DFT results

DFT (PBEsol) run on NiAs-type TiSe (P6₃/mmc), iron dopant on a titanium site, 1 in 18 finished: density of states within about 0.4 eV of the Fermi level = 0.663 states/eV per atom, spin polarisation near the Fermi level = -2.27 %, net spin moment of the cell = 2.799 μB, largest spin moment on one atom = 2.582 μB
DFT (PBEsol) run on Mg3CdSe4 (P-43m) finished: volume = 26.6 Å³ per atom
sX-LDA run on Mg₂Cd₂S₃Te (P3m1), (112̄0) face, 8.4 Å film finished: electron affinity = 3.86 eV
mBEEF run on In₂HfSiO₇ (Cm), (010) face, 8.8 Å film (remark: doubtful: it includes the strain energy of another functional's geometry) finished: surface energy = 1.07 J/m²